CdPdF4 (I4/mcm) / r²SCAN / Cd-site V_zz: 4.11 ×10²¹ V/m² / Cd-site field-gradient asymmetry parameter: 0.00 / F-site V_zz: 12.0 ×10²¹ V/m² / F-site field-gradient asymmetry parameter: 0.72
Au3InGa7 (R-3c) / r²SCAN / In-site V_zz: -1.39 ×10²¹ V/m² / In-site field-gradient asymmetry parameter: 0.00 / abs(C_Q) for In: 25.9 MHz / highest pure quadrupole resonance frequency of indium: 4.31 MHz
Y5Cu (C2/m) / r²SCAN / Cu-site V_zz: -2.09 ×10²¹ V/m² / Cu-site field-gradient asymmetry parameter: 0.63 / abs(C_Q) for Cu: 11.1 MHz / highest pure quadrupole resonance frequency of copper: 5.92 MHz
Ca4P (Pm-3m) / r2SCAN+rVV10 / P-site V_zz: 0.00 ×10²¹ V/m²
LiY2AgTe4 (P2/m) / r2SCAN+rVV10 / Li-site V_zz: 0.008 ×10²¹ V/m² / Li-site field-gradient asymmetry parameter: 0.22 / abs(C_Q) for Li: 0.0082 MHz / highest pure quadrupole resonance frequency of lithium: 0.0041 MHz / Ag-site V_zz: 0.42 ×10²¹ V/m² / Ag-site field-gradient asymmetry parameter: 0.09
SrTiIrO6 (P312) / r²SCAN / Sr-site V_zz: -4.68 ×10²¹ V/m² / Sr-site field-gradient asymmetry parameter: 0.04 / abs(C_Q) for Sr: 34.5 MHz / highest pure quadrupole resonance frequency of strontium: 5.75 MHz / Ti-site V_zz: 1.04 ×10²¹ V/m² / Ti-site field-gradient asymmetry parameter: 0.00
GaCr5Se8 (C2/m) / r²SCAN / Ga-site V_zz: 2.32 ×10²¹ V/m² / Ga-site field-gradient asymmetry parameter: 0.89 / abs(C_Q) for Ga: 9.57 MHz / highest pure quadrupole resonance frequency of gallium: 5.39 MHz
MgRuPtSn (Pmmm) / r²SCAN / Mg-site V_zz: -1.06 ×10²¹ V/m² / Mg-site field-gradient asymmetry parameter: 0.38 / abs(C_Q) for Mg: 5.08 MHz / highest pure quadrupole resonance frequency of magnesium: 1.48 MHz / Ru-site V_zz: 4.61 ×10²¹ V/m² / Ru-site field-gradient asymmetry parameter: 0.67
Y3InO (P-1) / r2SCAN+rVV10 / In-site V_zz: 6.17 ×10²¹ V/m² / In-site field-gradient asymmetry parameter: 0.63 / abs(C_Q) for In: 115 MHz / highest pure quadrupole resonance frequency of indium: 18.6 MHz / O-site V_zz: 0.95 ×10²¹ V/m² / O-site field-gradient asymmetry parameter: 0.74
ScZrV2O6 (P1) / r2SCAN+U / Sc-site V_zz: 2.39 ×10²¹ V/m² / Sc-site field-gradient asymmetry parameter: 0.25 / abs(C_Q) for Sc: 12.7 MHz / highest pure quadrupole resonance frequency of scandium: 2.70 MHz / Zr-site V_zz: 4.24 ×10²¹ V/m² / Zr-site field-gradient asymmetry parameter: 0.24
Be2Am2GeO7 (P-42_1m) / r²SCAN / Be-site V_zz: -0.44 ×10²¹ V/m² / Be-site field-gradient asymmetry parameter: 0.55 / abs(C_Q) for Be: 0.558 MHz / highest pure quadrupole resonance frequency of beryllium: 0.293 MHz / Ge-site V_zz: 1.98 ×10²¹ V/m² / Ge-site field-gradient asymmetry parameter: 0.00
BiTaO4 (Pnna) / r²SCAN / Bi-site V_zz: -49.4 ×10²¹ V/m² / Bi-site field-gradient asymmetry parameter: 0.30 / abs(C_Q) for Bi: 504 MHz / highest pure quadrupole resonance frequency of bismuth: 83.4 MHz / Ta-site V_zz: -5.56 ×10²¹ V/m² / Ta-site field-gradient asymmetry parameter: 0.79
Zr4ZnSnC2 (P-6m2) / r²SCAN / C-site V_zz: 0.13 ×10²¹ V/m² / C-site field-gradient asymmetry parameter: 0.00
Sc3Zr4Ti (Pmm2) / r²SCAN / Ti-site V_zz: 1.33 ×10²¹ V/m² / Ti-site field-gradient asymmetry parameter: 0.26 / abs(C_Q) for Ti: 7.94 MHz / highest pure quadrupole resonance frequency of titanium: 1.69 MHz
PbZnIn2O6 (R3) / r²SCAN / Pb-site V_zz: 12.1 ×10²¹ V/m² / Pb-site field-gradient asymmetry parameter: 0.00 / Zn-site V_zz: 3.25 ×10²¹ V/m² / Zn-site field-gradient asymmetry parameter: 0.00 / abs(C_Q) for Zn: 9.59 MHz / highest pure quadrupole resonance frequency of zinc: 2.88 MHz
Y4SeS3 (Pm-3m) / r²SCAN / Se-site V_zz: 0.00 ×10²¹ V/m² / S-site V_zz: 0.06 ×10²¹ V/m² / S-site field-gradient asymmetry parameter: 0.00 / abs(C_Q) for S: 0.099 MHz / highest pure quadrupole resonance frequency of sulfur: 0.049 MHz
Cs3In5Ga4 (I-4m2) / r²SCAN / Ga-site V_zz: 8.68 ×10²¹ V/m² / Ga-site field-gradient asymmetry parameter: 0.91 / abs(C_Q) for Ga: 35.9 MHz / highest pure quadrupole resonance frequency of gallium: 20.3 MHz
Ba2Zn3In4Sn (P-4m2) / r²SCAN / Ba-site V_zz: -3.49 ×10²¹ V/m² / Ba-site field-gradient asymmetry parameter: 0.89 / abs(C_Q) for Ba: 19.9 MHz / highest pure quadrupole resonance frequency of barium: 11.2 MHz / Sn-site V_zz: -10.5 ×10²¹ V/m² / Sn-site field-gradient asymmetry parameter: 0.00
Sr3In2(SeO3)6 (R-3c) / r²SCAN / Sr-site V_zz: 4.44 ×10²¹ V/m² / Sr-site field-gradient asymmetry parameter: 0.56 / abs(C_Q) for Sr: 32.8 MHz / highest pure quadrupole resonance frequency of strontium: 5.32 MHz / Se-site V_zz: -36.2 ×10²¹ V/m² / Se-site field-gradient asymmetry parameter: 0.15
ThIr5 (P6/mmm) / r²SCAN / Th-site V_zz: 30.7 ×10²¹ V/m² / Th-site field-gradient asymmetry parameter: 0.00 / abs(C_Q) for Th: 2308 MHz / highest pure quadrupole resonance frequency of thorium: 692 MHz
NaSr2MnH6 (Fm-3m) / r²SCAN / Na-site V_zz: 0.00 ×10²¹ V/m² / Sr-site V_zz: 0.00 ×10²¹ V/m² / Mn-site V_zz: 0.00 ×10²¹ V/m² / H-site V_zz: 0.87 ×10²¹ V/m² / H-site field-gradient asymmetry parameter: 0.00 / abs(C_Q) for H: 0.060 MHz
Cu5Zn7Ga (Imm2) / r²SCAN / Ga-site V_zz: 11.4 ×10²¹ V/m² / Ga-site field-gradient asymmetry parameter: 0.04 / abs(C_Q) for Ga: 47.2 MHz / highest pure quadrupole resonance frequency of gallium: 23.6 MHz
La2Ru2Ga2C (C2/m) / r²SCAN / C-site V_zz: -3.13 ×10²¹ V/m² / C-site field-gradient asymmetry parameter: 0.29
Li4SnSb2 (R-3m) / r²SCAN / Sn-site V_zz: -0.47 ×10²¹ V/m² / Sn-site field-gradient asymmetry parameter: 0.00 / Sb-site V_zz: 1.34 ×10²¹ V/m² / Sb-site field-gradient asymmetry parameter: 0.00 / abs(C_Q) for Sb: 17.5 MHz / highest pure quadrupole resonance frequency of antimony: 5.26 MHz
CaY3Pd12 (P4/mmm) / r²SCAN / Ca-site V_zz: 0.11 ×10²¹ V/m² / Ca-site field-gradient asymmetry parameter: 0.00 / abs(C_Q) for Ca: 0.112 MHz / highest pure quadrupole resonance frequency of calcium: 0.024 MHz
PbAcO2Br (I4mm) / r2SCAN+rVV10 / Pb-site V_zz: -10.8 ×10²¹ V/m² / Pb-site field-gradient asymmetry parameter: 0.00 / Ac-site V_zz: 26.2 ×10²¹ V/m² / Ac-site field-gradient asymmetry parameter: 0.00 / O-site V_zz: 4.34 ×10²¹ V/m² / O-site field-gradient asymmetry parameter: 0.83
K3La2BiTe6 (C2/m) / r2SCAN+rVV10 / La-site V_zz: 2.11 ×10²¹ V/m² / La-site field-gradient asymmetry parameter: 0.03 / abs(C_Q) for La: 10.5 MHz / highest pure quadrupole resonance frequency of lanthanum: 2.26 MHz / Bi-site V_zz: -8.00 ×10²¹ V/m² / Bi-site field-gradient asymmetry parameter: 0.03
Zr2CuAs4 (P-4m2) / r²SCAN / Zr-site V_zz: 2.20 ×10²¹ V/m² / Zr-site field-gradient asymmetry parameter: 0.71 / abs(C_Q) for Zr: 9.36 MHz / highest pure quadrupole resonance frequency of zirconium: 2.60 MHz / Cu-site V_zz: 0.89 ×10²¹ V/m² / Cu-site field-gradient asymmetry parameter: 0.00
Ti2PdAu6 (C2/m) / r²SCAN / Ti-site V_zz: 1.08 ×10²¹ V/m² / Ti-site field-gradient asymmetry parameter: 0.87 / abs(C_Q) for Ti: 6.45 MHz / highest pure quadrupole resonance frequency of titanium: 1.27 MHz / Pd-site V_zz: -6.73 ×10²¹ V/m² / Pd-site field-gradient asymmetry parameter: 0.21
Zr3RhPt2Zn2Al (Amm2) / r²SCAN / Rh-site V_zz: 6.31 ×10²¹ V/m² / Rh-site field-gradient asymmetry parameter: 0.25 / Zn-site V_zz: 1.54 ×10²¹ V/m² / Zn-site field-gradient asymmetry parameter: 0.11 / abs(C_Q) for Zn: 4.54 MHz / highest pure quadrupole resonance frequency of zinc: 1.36 MHz
BaSr3Cu8(BO3)8 (P222) / r2SCAN+U / Ba-site V_zz: -4.68 ×10²¹ V/m² / Ba-site field-gradient asymmetry parameter: 0.11 / abs(C_Q) for Ba: 26.7 MHz / highest pure quadrupole resonance frequency of barium: 13.4 MHz
MnMoSe4 (P-6m2) / r2SCAN+rVV10 / Mn-site V_zz: 2.01 ×10²¹ V/m² / Mn-site field-gradient asymmetry parameter: 0.38 / abs(C_Q) for Mn: 16.1 MHz / highest pure quadrupole resonance frequency of manganese: 4.69 MHz / Mo-site V_zz: -7.81 ×10²¹ V/m² / Mo-site field-gradient asymmetry parameter: 0.05